r²SCAN+D3(BJ) predicts that C<sub>2</sub>H<sub>6</sub>N<sub>10</sub>S<sub>2</sub> (P-1, No. 2) (biaxial ε<sub>∥</sub> = +1%, (001) plane) has an average volume per atom of 10.6 Å^3/atom.